Computed values

According to HSE06 hybrid DFT, As on Zn's site in Zn2SnO4 [P4122] (on the 4a site with 6 O neighbours at a mean 2.13 Å) (remark: this charge state isn't settled) has a distance from the As atom to its nearest neighbour, O (charge +3) of 1.83 Å, a displacement of the As atom from the lattice site (charge +3) of 0.09 Å, a distance from the As atom to its nearest neighbour, O (charge +1) of 1.86 Å and a displacement of the As atom from the lattice site (charge +1) of 0.09 Å.